When orthorhombic Lu3MnO6 in Cmc21 is calculated with PBE+U, the formation energy is -3.53 eV/atom.

We ran PET-OMAD-S (machine-learned potential) on monoclinic In6P5As in Pm (+3% biaxial strain in the (001) plane, other dimensions held) and found that its energy relative to the unstrained cell is 20.84 meV/atom and its mean in-plane stress, positive in tension is 3.981 GPa.

We ran PET-OMat-S (machine-learned potential) on monoclinic Zr3SiO8 in C2/m and found that its volume is 11.7 Å³/atom.

We ran PBEsol on hexagonal ordered Hf0.5Ti0.5B2 in P6/mmm (+2.4% uniaxial strain along [0001]) and found that its density of states within about 0.2 eV of the Fermi level is 0.118 states/eV per atom, its energy relative to the unstrained cell is 6.623 meV/atom and its uniaxial stress, positive in tension is 9.800 GPa.

When Ir2Pd3 in Immm is calculated with PBEsol, the density of states within about 0.2 eV of the Fermi level is 1.337 states/eV per atom.

We ran PBEsol on hexagonal Fe3TlTe3 in P63/m (+2% uniaxial strain along [0001], other dimensions held) and found that its calculated band gap is 0.00 eV.

When ThCr2Si2-type BaCo2As2 in I4/mmm (spins alternating (110) planes) is calculated with LDA, the magnetic moment is 0.00 μB/atom.

When 1T-PtSe2 in P-3m1 (-1% biaxial strain in the (0001) plane) is calculated with r2SCAN, the density of states within about 0.2 eV of the Fermi level is 0.194 states/eV per atom.

When orthorhombic Ag3LiS2 in Ibam is calculated with vdW-DF, the volume is 23.7 Å³/atom.

When monoclinic PtPdGeSi in P21/m (-0.5% biaxial strain in the (100) plane) is calculated with PBE, the density of states within about 0.2 eV of the Fermi level is 0.268 states/eV per atom.

We ran PET-OMat-S (machine-learned potential) on tetragonal Sc3Ta3Cd2 in P-4m2 and found that its bulk modulus is 94 GPa.

We ran rev-vdW-DF2 on rhombohedral MoSn2S6 in R-3 and found that its volume is 21.7 Å³/atom.